First-principles data

## Ba3AlSb3 (Cmce, orthorhombic)
r2SCAN+rVV10 results
elastic constant (C44): 15.2 GPa
elastic constant (C55): 11.5 GPa
elastic constant (C66): 14.8 GPa

## Ba3AgSi2O8 (C2/m, monoclinic)
r²SCAN results
remark: elastically unstable
elastic constant (C44): -20.3 GPa
elastic constant (C55): 38.1 GPa
elastic constant (C66): -21.3 GPa
elastic constant (C15): 15.1 GPa
elastic constant (C25): -8.3 GPa
elastic constant (C35): 7.3 GPa

## TaNbC (C2/m, monoclinic)
r²SCAN results
elastic constant (C11): 463 GPa
elastic constant (C12): 106 GPa
elastic constant (C13): 193 GPa
elastic constant (C22): 462 GPa
elastic constant (C23): 193 GPa
elastic constant (C33): 372 GPa

## HfVSi2O7 (C2, monoclinic)
r2SCAN+U results
elastic constant (C44): 106 GPa
elastic constant (C55): 99.4 GPa
elastic constant (C66): 70.8 GPa
elastic constant (C15): -13.5 GPa
elastic constant (C25): 37.2 GPa
elastic constant (C35): 17.2 GPa

## C16H11NO2 (P-1, triclinic)
r2SCAN+rVV10 results
elastic constant (C11): 18.8 GPa
elastic constant (C12): 12.8 GPa
elastic constant (C13): 18.4 GPa
elastic constant (C22): 35.4 GPa
elastic constant (C23): 27.5 GPa
elastic constant (C33): 48.2 GPa

## Dy4NiGa12 (Im-3m)
r²SCAN results
elastic constant (C11): 163 GPa
elastic constant (C12): 48.7 GPa
elastic constant (C44): 61.6 GPa

## Sr2CuAg (P21/m, monoclinic)
r²SCAN results
elastic constant (C44): 17.1 GPa
elastic constant (C55): 15.0 GPa
elastic constant (C66): 19.6 GPa
elastic constant (C15): 5.6 GPa
elastic constant (C25): 0.5 GPa
elastic constant (C35): -2.9 GPa

## ZnAl2Se2S2 (C2, monoclinic)
r²SCAN results
elastic constant (C44): 41.8 GPa
elastic constant (C55): 18.5 GPa
elastic constant (C66): 40.9 GPa
elastic constant (C15): -1.9 GPa
elastic constant (C25): -0.3 GPa
elastic constant (C35): 0.4 GPa

## Ba2Mg6Al3 (P-62m, hexagonal)
r²SCAN results
elastic constant (C11): 52.6 GPa
elastic constant (C12): 20.7 GPa
elastic constant (C13): 23.8 GPa
elastic constant (C33): 49.5 GPa
elastic constant (C44): 19.1 GPa

## RuRh5B4 (C2/m, monoclinic)
r²SCAN results
elastic constant (C44): 101 GPa
elastic constant (C55): 100 GPa
elastic constant (C66): 116 GPa
elastic constant (C15): 6.5 GPa
elastic constant (C25): 1.0 GPa
elastic constant (C35): -47.7 GPa

## LaV(PO4)2 (C2)
r2SCAN+U results
elastic constant (C11): 117 GPa
elastic constant (C12): 60.5 GPa
elastic constant (C13): 45.4 GPa
elastic constant (C22): 227 GPa
elastic constant (C23): 101 GPa
elastic constant (C33): 175 GPa

## Sc2Rh3Ir3B4 (P2/m, monoclinic)
r²SCAN results
elastic constant (C44): 138 GPa
elastic constant (C55): 132 GPa
elastic constant (C66): 132 GPa
elastic constant (C15): 0.1 GPa
elastic constant (C25): -2.5 GPa
elastic constant (C35): -4.1 GPa

## Zn7P10 (Fdd2, orthorhombic)
r²SCAN results
elastic constant (C44): 63.3 GPa
elastic constant (C55): 57.8 GPa
elastic constant (C66): 45.1 GPa

## LaSn4 (Imma, orthorhombic)
r²SCAN results
elastic constant (C44): 12.4 GPa
elastic constant (C55): 33.2 GPa
elastic constant (C66): 32.2 GPa

## HoRu2SiC (Cmcm, orthorhombic)
r²SCAN results
elastic constant (C11): 250 GPa
elastic constant (C12): 159 GPa
elastic constant (C13): 142 GPa
elastic constant (C22): 366 GPa
elastic constant (C23): 133 GPa
elastic constant (C33): 328 GPa

## LaPtZnGe2 (P4/nmm, tetragonal)
r²SCAN results
elastic constant (C11): 162 GPa
elastic constant (C12): 64.3 GPa
elastic constant (C13): 79.0 GPa
elastic constant (C33): 149 GPa
elastic constant (C44): 51.6 GPa
elastic constant (C66): 41.2 GPa